Simulation summary

formula  symmetry  case  functional  result
tetragonal cobalt silicide Co₄Si  I4/m  -1% uniaxial strain along [001]  MACE-MPA-0 (machine-learned potential)  energy difference ΔE with respect to the unstrained lattice 0.534 meV atom⁻¹; uniaxial stress (tension positive) -1.599 GPa
SrHgSi  P63/mmc  +0.8% uniaxial strain along [0001]  DFT-LDA  energy difference ΔE with respect to the unstrained lattice 0.312 meV atom⁻¹; uniaxial stress (tension positive) 0.519 GPa
NbRh  P4/mmm  +1.6% biaxial strain in the (100) plane, other dimensions held  SevenNet-l3i5 (machine-learned potential)  energy difference ΔE with respect to the unstrained lattice 11.79 meV atom⁻¹; mean biaxial stress (tension positive) 6.981 GPa
monoclinic ZnCu₂SiS₂Te₂  C2  +1.5% biaxial strain in the (001) plane  r²SCAN  energy difference ΔE with respect to the unstrained lattice 3.212 meV atom⁻¹; mean biaxial stress (tension positive) 1.546 GPa
CdAs2  I4122  +1.6% uniaxial strain along [001]  DFT-LDA  energy difference ΔE with respect to the unstrained lattice 1.173 meV atom⁻¹; uniaxial stress (tension positive) 1.016 GPa
orthorhombic TaCs₃S₂Se₂  Fmm2  +1% biaxial strain in the (001) plane  MACE-MPA-0 (machine-learned potential)  energy difference ΔE with respect to the unstrained lattice 0.790 meV atom⁻¹; mean biaxial stress (tension positive) 0.311 GPa
monoclinic Ni-Bi compound NiBi₂  C2/m  +0.8% uniaxial strain along [001]  PET-OMat-S (machine-learned potential)  energy difference ΔE with respect to the unstrained lattice 0.290 meV atom⁻¹; uniaxial stress (tension positive) 0.468 GPa
monoclinic ordered MgHf₀.₅Ti₀.₅N₂  P2/m  +1% uniaxial strain along [001]  GGA-PBEsol  energy difference ΔE with respect to the unstrained lattice 1.315 meV atom⁻¹; uniaxial stress (tension positive) 4.223 GPa
monoclinic rubidium lead cadmium selenide Rb₂PbCd₂Se₄  C2/m  +2% uniaxial strain along [010]  r²SCAN+rVV10  energy difference ΔE with respect to the unstrained lattice 1.649 meV atom⁻¹; uniaxial stress (tension positive) 0.858 GPa
tetragonal ordered Sc₀.₅Al₀.₅N  P4/mmm  +1.6% biaxial strain in the (001) plane, other dimensions held  r²SCAN  energy difference ΔE with respect to the unstrained lattice 8.040 meV atom⁻¹; mean biaxial stress (tension positive) 8.063 GPa
tetragonal Ca-Mg-Zn-Al compound CaMgZn₂Al  I-4m2  +0.75% biaxial strain in the (001) plane  PET-OMat-S (machine-learned potential)  energy difference ΔE with respect to the unstrained lattice 0.407 meV atom⁻¹; mean biaxial stress (tension positive) 0.406 GPa
In4GaAs3Sb2  R3m  +1% biaxial strain in the (11-20) plane  PET-OMAD-S (machine-learned potential)  energy difference ΔE with respect to the unstrained lattice 1.694 meV atom⁻¹; mean biaxial stress (tension positive) 0.903 GPa
SiSn  P-6m2  -0.8% biaxial strain in the (0001) plane  GFN1-xTB (tight binding)  energy difference ΔE with respect to the unstrained lattice 1.294 meV atom⁻¹; mean biaxial stress (tension positive) -0.940 GPa
berndtite (stannic sulfide)  P-3m1  +2.4% shear strain between [0001] and [11-20]  SCAN+rVV10  energy difference ΔE with respect to the unstrained lattice 0.376 meV atom⁻¹; shear stress σ_s 0.181 GPa
Cs4AuCuAs2  C2/m  +0.75% uniaxial strain along [100]  r²SCAN  energy difference ΔE with respect to the unstrained lattice 0.110 meV atom⁻¹; uniaxial stress (tension positive) 0.126 GPa
trigonal Sn₆SiC  P3m1  -0.75% biaxial strain in the (0001) plane  GFN1-xTB (tight binding)  energy difference ΔE with respect to the unstrained lattice 0.552 meV atom⁻¹; mean biaxial stress (tension positive) -0.482 GPa